Computed values

| formula | space group | case | method | result | experimental value |
|---|---|---|---|---|---|
| MgFe3O5 | Cmcm | - | r²SCAN+U | volume 10.0 Å³ per atom | - |
| rhombohedral Hg3Al2Se6 | R3, no. 146 | - | HSE | theoretical least direct gap 1.44 eV; theoretical band gap with spin-orbit coupling 1.31 eV | - |
| monoclinic CsTe2S4 | P21/c, no. 14 | - | diffusion Monte Carlo on cohesion (with LDA's fixed nodes, against r²SCAN) | correction by diffusion Monte Carlo to the cohesive energy -0.03 eV per atom | - |
| KLa2CuSe4 | Cmcm | - | r²SCAN+rVV10 | volume 28.4 Å³ per atom | - |
| chalcopyrite CdSiAs2 | I-42d | - | r²SCAN+rVV10 | theoretical least direct gap 1.15 eV | band gap 1.6 eV (chalcopyrite, 298 K) |
| orthorhombic AgZn2GaS4 | Pmn21, no. 31 | (120)-oriented surface | r²SCAN | surface energy 0.42 J/m² | - |
| PbCu2Se2S | Cmc21 | - | r²SCAN | bulk modulus 58 GPa | - |
| monoclinic AgPtO2 | P2/m, no. 10 | - | AFQMC on the volume (with the RPA's size correction) | bulk modulus by AFQMC 141.2 GPa; volume by AFQMC 13.52 Å³ per atom; correction by AFQMC to the volume -0.4 % | - |
| tetragonal Pt2Si | - | (112)-oriented surface | r²SCAN | surface energy 1.52 J/m² | - |
| tetragonal BeCdGe2As4 | I-4, no. 82 | - | DD-RSH-CAM with spin-orbit coupling | theoretical band gap 0.93 eV | - |
| stannite Cu2CdSiTe4 | I-42m, no. 121 | - | r²SCAN | volume 28.0 Å³ per atom | - |
| monoclinic FeSbO2F2 | C2/c, no. 15 | - | r²SCAN+U | largest atomic moment 4.03 μB; magnetisation 0.00 T; lead of parallel spins over the best other order -72 meV per magnetic atom | - |